First-principles data

2H-aluminum nitride, defect pair of a nitrogen interstitial and a hafnium dopant on an aluminum site (Nᵢ–Hf_{Al}), charge +1, spin 1/2, about C1 symmetry, nucleus: N with 1 N at 1.34 Å, 2 Al at 1.86 to 1.93 Å and 1 Hf at 2.14 Å, part of the defect, 1.34 Å from the atom with the most spin
functional: DD-PBE0 on HSE06 geometries
isotropic ¹⁴N hyperfine coupling a: 7.21 MHz
axial ¹⁴N hyperfine coupling b (A∥ = a + 2b): 15.9 MHz
quadrupole coupling eQVzz/h of ¹⁴N: -3.27 MHz
net spin on the atom (in its Voronoi cell): 0.271 electrons